Crystal, Symmetry, Method, min. optical phonon freq. at Γ (imag. as negative) [cm⁻¹]
NbTaCo2, P4/mmm, SevenNet-0 (machine-learned potential), 11.40